{"compound": "orthorhombic GeSi₂O₆", "space_group": "C222, orthorhombic", "system": "+1% uniaxial strain along [001]", "method": "PBE", "elastic strain energy [meV/atom]": 0.345, "applied uniaxial stress (σ > 0 for tension) [GPa]": 0.772}
{"compound": "SrAl2ZrO6", "space_group": "P4/mmm", "method": "PBEsol", "remark": "doubtful", "harmonic mean of the directional hole effective masses [m₀]": 0.791}